Q: What does rev-vdW-DF2 give for an ordered monolayer of the amine C12H27N (R-NH2 → RNH2*, R = dodecyl) on bare tetragonal SrTiO3(001), TiO2-ended (grafting density 4.95 molecules/nm², 3 per simulation cell) (remark: this kind of calculation missed its lab check)?
A: The SAM thickness (uncoated surface's top atom to molecules' top atom, H atoms excluded) is 15.7 Å.

Q: What does rev-vdW-DF2 give for an ordered monolayer of the phosphonic acid C12H24F3O3P (R-PO(OH)2 → RPO3H* + ½ H2, R = 12,12,12-trifluorododecyl) on adsorbate-free RuAl(110) (grafting density 3.19 molecules/nm², 2 per simulation cell) (remark: this kind of calculation missed its lab check; r2SCAN+rVV10's magnetism here may be an artefact)?
A: The SAM thickness (uncoated surface's top atom to molecules' top atom, H atoms excluded) is 13.0 Å.